First-principles data

Task: estimate the ωB97X-D3(BJ) result for the reactant complex of the gas-phase ligand exchange Mo(CH3)Cl3 + Al(CH3)3 → Mo(CH3)2Cl2 + Al(CH3)2Cl (triplet).
Answer: Al–Cl distance (bond formed in the reaction) 2.42 Å and Mayer bond order of the new Al–Cl bond made by the reaction 0.36